{"compound": "Al5As2P2Sb", "space_group": "Imm2", "method": "PBEsol+D3", "remark": "doubtful: it includes the strain energy of another functional's geometry", "energy of mixing from Al5As4Sb and Al5P4Sb in the Imm2 structure [meV/atom]": 2.435}
{"compound": "Al5As3PSb", "space_group": "Cm", "method": "PBEsol+D3", "remark": "doubtful: it includes the strain energy of another functional's geometry", "energy of mixing from Al5As4Sb and Al5P4Sb in the Imm2 structure [meV/atom]": 1.863}
{"compound": "Al5AsP3Sb", "space_group": "Cm", "method": "HSE06 hybrid DFT", "remark": "doubtful: it includes the strain energy of another functional's geometry", "energy of mixing from Al5As4Sb and Al5P4Sb in the Imm2 structure [meV/atom]": 2.468}